We ran rev-vdW-DF2//r2SCAN+rVV10 on the etch step (*Ge)GeH2F + H(g) → *Ge• + GeH3F(g) (H• breaking the last Ge-Ge back bond) on Ge(111):H with one H per top Ge (lateral cell area of 1.25 nm²) (remark: r2SCAN+rVV10 missed its lab check on barriers; semilocal DFT tends to lower or remove radicals' barriers) and found that its ΔE‡ relative to the adsorbed state is 0.00 eV, its ΔETS (relative to the separated reactants) is -0.04 eV, its ETS − E_products(ads) is 1.33 eV and its Ea,overall (largest rise from any state to a later one, incl. desorption) is 0.21 eV.
We ran rev-vdW-DF2//r2SCAN+rVV10 on the reaction O-In(acac)2* + H2O → O-In(OH)(acac)* + Hacac (co-reactant's ligand exchange; following O-H* + In(acac)3 → O-In(acac)2* + Hacac; the grafted In is bonded to one O and one OH of the surface) on (101) surface of α-cristobalite SiO2 with 4.9 Q³ silanols per nm² (periodic cell with a 1.63 nm² cross section) (remark: r2SCAN+rVV10 missed its lab check on barriers; a higher saddle may lie on the way; a lower path may exist) and found that its transition-state energy above the adsorbed reactants is 0.95 eV, its ΔETS (vs. separated reactants) is 0.10 eV and its transition-state energy relative to the adsorbed products is 0.02 eV.